When interstitial O near the interface of orthorhombic HfO2(100) on amorphous SiO2 (0.1 Å into the orthorhombic HfO2 from interface 1, bonded to 4 Hf at charge +1, bonded to 3 Hf at charge -2) is calculated with r2SCAN (remark: one site in one model; shallow levels aren't counted; the defect moves or rebonds away from this site; its depth differs with its charge), the equilibrium defect charge state for E_F at the orthorhombic HfO2 VBM is 1 e and the most stable charge state for E_F at the conduction band minimum of orthorhombic HfO2 is -2 e.